DFT results

Within HSE06 on r2SCAN geometries, a Ga atom (bonded to 4 O; 3.34 Å from the defect) at interstitial H (charge -1; as a hydroxyl; nearest metals Zn at 2.4 Å, In at 2.6 Å, In at 3.0 Å, Ga at 3.2 Å and Ga at 3.2 Å) in underdense amorphous InGaZnO<sub>4</sub> of density 5.24 g/cm³ (remark: such values missed their lab check; a learned potential made the glass; metals trap two of the electrons, and in HSE06 such forms are almost never as stable as charge +1; includes a lasting rearrangement of the glass; the sign means little, as η is near 1) is found to have a ⁷¹Ga quadrupole coupling constant (C_Q) of 15.5 MHz.